| Crystal | Symmetry | Method | Shear modulus (Hill average) [GPa] | Young's modulus (Hill average) [GPa] | Elastic constant C11 [GPa] | Elastic constant C12 [GPa] | Elastic constant C13 [GPa] | Elastic constant C33 [GPa] |
|---|---|---|---|---|---|---|---|---|
| hexagonal Pu2O3 | - | DFT-PBEsol | 48.00 | 130.4 | 233.7 | 146.5 | 115.3 | 180.4 |
| rhombohedral CdGaPTe | R3m | PET-OMAD-S (machine-learned potential) | 22.89 | 60.14 | 80.88 | 32.32 | 37.45 | 116.6 |